adsorbed O atom on CO-precovered Mo(110), CO precoverage 7.1 × 10¹⁴ cm⁻², 1.12 nm² surface supercell by rev-vdW-DF2 => nearest surface Mo distance from adsorbate O 2.03 Å